Simulation summary

monoclinic InCrV2O8 (C2/m, no. 12), -1% biaxial strain in the (001) plane by GGA-PBEsol → volume 12.3 Å³ per atom
HfSSe, nanosheet, +1.6% uniaxial strain along a shortest lattice vector by HSE06@PBE → ionization potential 6.12 eV